According to r2SCAN+SOC, neutral Pt on the Nb site (PtNb) (site 2 of 6) in Nb14PtRu (Cmmm, no. 65) (32-atom supercell) has an average DOS within approximately ±0.4 eV of the Fermi level of 0.795 states/eV per atom.
At the r2SCAN level, a substitutional Ca impurity at the Ba site (CaBa) in BaLaO5Ti2 (P4/mmm, no. 123) (1 out of 4) shows an average DOS within approximately ±0.4 eV of the Fermi level of 0.349 states/eV per atom.